DFT results

formula  method  Ta–N interatomic distance for the bond that reacts in the first reactant [Å]  MBO(Ta–N) for the reacting bond in the first reactant  Ta partial charge in the first reactant (Hirshfeld scheme) [e]  second reactant's reacting Si–Cl bond length [Å]  Si–Cl Mayer bond order in the second reactant (reacting bond)  Hirshfeld charge at the Si center of the second reactant [e]
ligand exchange Ta(N(CH<sub>3</sub>)<sub>2</sub>)5 + SiH<sub>2</sub>Cl<sub>2</sub> → Ta(N(CH<sub>3</sub>)<sub>2</sub>)4Cl + SiH<sub>2</sub>ClN(CH<sub>3</sub>)<sub>2</sub> in the gas phase  ωB97X-D3(BJ)  2.02  1.10  0.73  2.04  1.18  0.35